Calculated properties

1. oxygen vacancy (V_O) in low-density amorphous InGaZnO4 (ρ = 5.53 g/cm³), sample average: HISS + transition-state theory with r2SCAN prefactors (remark: a learned potential made the glass; not checked against measurements) trap-limited defect diffusivity at 100 °C as log10(D in cm²/s), E_F at the CBM, trapping in charge state 0 -29.5, trap-limited defect diffusivity at 200 °C as log10(D in cm²/s), E_F at the CBM, trapping in charge state 0 -23.2, trap-limited defect diffusivity at 300 °C as log10(D in cm²/s), E_F at the CBM, trapping in charge state 0 -19.2, trap-limited defect diffusivity at 400 °C as log10(D in cm²/s), E_F at the CBM, trapping in charge state 0 -16.3